{"compound": "Ru(0001)-p(2×2)-O (θ = 1/4, hcp sites)", "system": "C atom (bonded to 3 H and C; C-C 1.51 Å) of intact adsorbed Hf(NEtMe)4, surface coverage 0.57 nm⁻²", "method": "r2SCAN ΔSCF on r2SCAN+rVV10 geometries", "remark": "its lab check passed, but had no case like this", "C 1s BE (vs. EF, one-point calibration to experiment) [eV]": 284.57}
{"compound": "Si vacancy near the interface of an Al2O3 layer on 4H-SiC(0001)", "system": "4H-SiC(000-1)/Al2O3, C face, interface 2, 1.4 Å inside the SiC, site coordination 4 C", "method": "HSE06", "remark": "one site in one model; a metastable level; the defect moves or rebonds away from this site; this method missed its lab check", "defect level (+1/0) above EV of 4H-SiC [eV]": 2.61, "depth of the +1/0 charge transition level below the conduction band edge of 4H-SiC [eV]": 0.53, "E(+1/0) − EV, with EV of amorphous Al2O3 [eV]": 5.08, "(+1/0) charge transition level below the CBM of amorphous Al2O3 [eV]": 0.36}
{"compound": "short-circuited Mo(110)/Pca2_1-HfO2(001)/Mo(110) heterostructure", "system": "8 cation planes thick, bcc Mo strained to fit the film, abrupt single-domain model, polarization counted from cubic fluorite, with 1 O removed for each outermost cation at its top interface, polarized toward the top interface", "method": "RPBE on r2SCAN+rVV10 geometries", "remark": "the same calculation in HSE06 missed its lab check", "electron SBH at the interface on the tail side of the polarization vector [eV]": 1.58, "electron Schottky barrier height with polarization pointing toward the interface [eV]": 0.59, "p-type SBH (polarization away from the interface) [eV]": 2.93, "Φp (P pointing toward the interface) [eV]": 3.92}
{"compound": "clean AlN(10-10)", "system": "ordered monolayer of the thiol C4H10S (R-SH → RS* + H*, R = butyl, H* on a surface anion)", "method": "BEEF-vdW on rev-vdW-DF2 geometries", "remark": "this kind of calculation missed its lab check", "grafting density σ with minimum energy per molecule (σ = 2.59, 3.24 or 4.32) [molecules/nm²]": 3.24}
{"compound": "gold adatom on rhodium (111)", "method": "r2SCAN+rVV10", "remark": "this method missed its lab check on metal adatoms; the slab's magnetism may be an artefact", "adsorption energy relative to the free atom (negative = bound) [eV]": -3.466}
{"compound": "a-InGaO (In:Ga = 2:1)", "system": "In atom (bonded to 5 O; 3.47 Å from the defect) at interstitial H (charge -1; as H on metal; nearest metals Ga at 1.6 Å, In at 2.3 Å, In at 2.9 Å, In at 3.5 Å and In at 3.6 Å)", "method": "r²SCAN", "remark": "such values missed their lab check, which had only other elements; a learned potential made the glass; usually not the lowest form at this charge; includes a lasting rearrangement of the glass", "¹¹⁵In quadrupole coupling C_Q (eQV_zz/h) [MHz]": 190, "ηQ": 0.77}
{"compound": "ordered In0.25Al0.75As", "space_group": "P-43m, no. 215", "system": "Al-site P (P_{Al}), ordered alloy", "method": "HSE06", "emission FWHM at room temperature for hole capture in charge state 0 [eV]": 0.24}
{"compound": "reaction SiCH2CHCH2* → CH2CHCH2* + Si* on Ni/Si-terminated NiSi(010) (axes b < a < c)", "method": "r2SCAN+rVV10//rev-vdW-DF2", "remark": "the same calculation in rev-vdW-DF2 missed its lab check; the barrier may be too low, as DFT didn't follow the whole path", "intrinsic activation energy of the surface step, from the adsorbed reactant [eV]": 0.75}
{"compound": "rhombohedral Bi2Se3", "space_group": "R-3m", "system": "interstitial C", "method": "r2SCAN+rVV10 with HSE06 band edges", "remark": "a charge may not be stable; a lower state may be missing; this method missed its lab check", "lowest value of q among the stable charge states [e]": -2}
{"compound": "baddeleyite (ZrO2)", "system": "Zr-site Pt (Pt_{Zr}), charge -3, spin 1/2, about C1 symmetry, nucleus: Pt with 4 O at 2.02 to 2.33 Å and 1 Zr at 2.79 Å, part of the defect and with the most spin", "method": "HSE06", "remark": "this charge is never the stable one", "net spin within the atom's Voronoi cell [electrons]": 0.642, "s-projected spin magnetization within the atom's PAW sphere [electrons]": 0.021, "net p-electron spin within the atom's projector augmented-wave sphere [electrons]": 0.003, "d contribution to the site's PAW-sphere spin magnetisation [electrons]": 0.609}
{"compound": "diamond cubic Si", "system": "pair made of Te at a substitutional site and Se at a substitutional site (Te_{Si}–Se_{Si}), charge +1, spin 1/2, about C3v symmetry, nucleus: Si with 4 Si at 2.35 to 2.36 Å, 3.87 Å from the atom with the most spin, mean of 3 alike", "method": "PBEsol on HSE06 geometries", "remark": "probably depends on the cell's size; sensitive to the k-mesh; the isotropic part lacks core polarization", "²⁹Si Fermi contact term [MHz]": -11.9, "²⁹Si dipolar hyperfine coupling T (A∥ = a_iso + 2T) [MHz]": -0.51}
{"compound": "iridium (100) surface with adsorbed OH", "system": "slab cell with a surface area of 1.19 nm²", "method": "optB88-vdW//rev-vdW-DF2", "remark": "lies above a mixture of thinner and denser layers in rev-vdW-DF2", "average formation energy per adsorbate with respect to H2O and H2 gases, 3.4 adsorbates/nm² [eV]": -0.51, "average formation energy per adsorbate with respect to H2O and H2 gases, 8.4 adsorbates/nm² [eV]": -0.41, "average formation energy per adsorbate with respect to H2O and H2 gases, 10.1 adsorbates/nm² [eV]": -0.33}